When thermal ALD of Rh on Rh(211) from [RhCl(CO)2]2, then SiH4 (doses: 10 Pa for 2 s then 100 Pa for 10 s, with 5 s purges) is calculated with a mean-field microkinetic model on RPBE//rev-vdW-DF2 (worse than guessing on published processes) (remark: this model missed its lab check; every site acts as a step edge in the model; the model has no sink for the precursor's carbon, so any that stays limits growth; some by-products' volatility is assumed; saturation is unsure, as dense layers rebuild the surface; no growth of Rh, with solid Rh3Si4 favoured; that may be false, as this functional puts deposition too far uphill), the net Rh growth per cycle (100 °C) is 0.030 atoms/nm².